DFT results

When GaHf3N2 (P63/mmc) is calculated with r2SCAN, the modulus of rigidity (G) is 130 GPa and the modulus of elasticity in tension is 320 GPa.
We ran r²SCAN+D4 on Ti2Sc2O7 (No. 227) and found that its incompressibility is 214 GPa.